DFT (r2SCAN) predicts that orthorhombic AlO8Sr4Ta (Cmmm, orthorhombic) (at 300 kelvin) has a lattice thermal conductivity of 6.2 W/(m K), an isotopically pure lattice thermal conductivity of 6.2 W/(m K), a lattice thermal conductivity in 100 nm grains of 4.2 W/(m K), a lattice thermal diffusivity of 2.5 mm²/s, an isochoric heat capacity of 2.47 MJ/(m³ K) and a heat capacity weighted anharmonic linewidth percent of frequency of 2.3.
r²SCAN+rVV10 predicts that cubic Cr4MnTe8Zn (F-43m, cubic) has a vibrational free energy (50 K) of 26 meV/atom, a vibrational free energy (100 K) of 21 meV/atom, a vibrational free energy (200 K) of -1 meV/atom, a vibrational free energy (298 K) of -34 meV/atom, a vibrational free energy (600 K) of -181 meV/atom and a vibrational free energy (1000 K) of -434 meV/atom.
DFT (r2SCAN) gives orthorhombic O2Ta (Pbca, orthorhombic) (at 600 kelvin) a lattice thermal conductivity within one 100 nm grain (a) of 3.7 W/(m K), a lattice thermal conductivity within one 100 nm grain (b) of 3.8 W/(m K) and a lattice thermal conductivity within one 100 nm grain (c) of 4.0 W/(m K).
r²SCAN+rVV10 predicts that trigonal ordered MoTe1.5Se0.5 (P3m1, trigonal) (at 600 kelvin) has a median free path (heat carriers) of 48 nm, a median speed (heat carriers) of 2.3 km/s and a median lifetime (heat carriers) of 16 ps.
DFT (r2SCAN) gives Sc3GaN (Pm-3m) (remark: without LO-TO splitting) a highest zone-center phonon of 530 cm-1.
DFT (r2SCAN) gives Ta4N5 (I4/m) a resistivity rise at 300 K of 0.36 % per K, a resistivity at 77 K of 16 μΩ cm, a resistivity of 8nm wire along best of three axes at 300 K of 53 μΩ cm, a current weighted mean free path at 300 K of 3.1 nm, a Drude lifetime at 300 K of 2.2 fs and an electronic thermal conductivity by Wiedemann Franz at 300 K of 9.4 W/(m K).
hybrid DFT (HSE06) predicts that the Nb 3d5/2 core level of Ba4Nb2O9 (P63/m) has a binding energy from the valence band top of 202.72 eV.
DFT (r2SCAN) predicts that orthorhombic O4SiSm2Te (Pbcm, orthorhombic) has a rms displacement at 298 K (Sm, a) of 0.068 Å, a rms displacement at 298 K (Sm, b) of 0.075 Å, a rms displacement at 298 K (Sm, c) of 0.084 Å, a rms displacement at 298 K (Si, a) of 0.060 Å, a rms displacement at 298 K (Si, b) of 0.065 Å and a rms displacement at 298 K (Si, c) of 0.063 Å.